## GeSSe, neutral S vacancy defect in a sheet, vs. pure elements, 36 atoms/cell
MACE-MPA-0+D3(BJ) (machine-learned potential) results
E_form: 0.92 eV

## fcc Ir in Fm-3m
WC results
density of states within about 0.2 eV of the Fermi energy: 0.885 states/eV per atom
average Fermi velocity: 8.126 10⁵ m/s

## ordered Ge0.5Si0.5O2 in #65, (010) facet, 12.3 Å thick film
GGA-PBEsol results
E_vac − E_CBM: 5.49 eV

## ordered Hf0.25Zr0.75C in #123, W dopant on a Zr site (site 2 of 2), sublattice concentration 1/12
GGA-PBEsol results
unit cell dimension a: 3.273 angstrom
c-axis length: 9.263 angstrom
avg. dopant–NN distance (6 neighbors): 2.233 angstrom
change in average atomic volume: -1.643 %

## ordered Hf0.5Ti0.5O2 in #26
MACE-MPA-0+D3(BJ) (machine-learned potential) results
V/N: 18.9 Å3/atom

## HfWO4 in P21, neutral O vacancy (site 3 of 4), 24-atom cell, from the pure elements
WC results
remark: doubtful: it includes the strain energy of another functional's geometry
E_form: 5.50 eV

## BaSeO3 in P21/m, (010) surface, 8.5 Å film
PBE0@PBE results
theoretical bandgap: 5.80 eV

## ordered Cs0.2K0.8 in #12, (010) facet, 11.0 Å thick film
PET-MAD-S 1.6 (machine-learned potential) results
surface energy σ: 0.10 J/m²

## ordered MoSe0.5Te1.5 in #164, neutral Te vacancy defect (site 2 of 3), supercell size: 36 atoms
rev-vdW-DF2 results
average outward displacement of the defect's nearest neighbors: 0.110 angstrom
largest displacement of a host atom: 0.184 angstrom

## AgCuAl in P3m1
GGA-PBEsol results
remark: without LO-TO splitting
highest optical phonon frequency at Γ: 296 cm-1

## Ba2GeSi, (010) film, about 8 Å thick (on the ordered crystal's own axes), with Pb for the outermost Si
r²SCAN results
density of states within about 0.2 eV of the Fermi energy: 0.827 states/eV per atom

## Li2PtOsO6 in R-3, Ta substituting for Os, 1 in 4
GGA-PBE results
remark: doubtful
substitutional energy: -6.14 eV

## ScZnAlO4 in R3m
r²SCAN results
remark: doubtful
harmonic mean of the directional hole effective masses: 1.816 mₑ

## ThRu2 in #141, Pt dopant on a Ru site, +1% biaxial strain in the (001) plane, 1/16 doping
GGA-PBEsol results
density of states within about 0.4 eV of the Fermi energy: 1.088 states/eV per atom

## SrMgHfTiO6 in #47
GGA-PBE results
theoretical bandgap: 2.17 eV

## HfPt2SeS4Te in #8
optB88-vdW results
energy of mixing ΔE_mix (reference states: HfPt2Se5Te and HfPt2S5Te, both in space group Cm): -18.71 meV per atom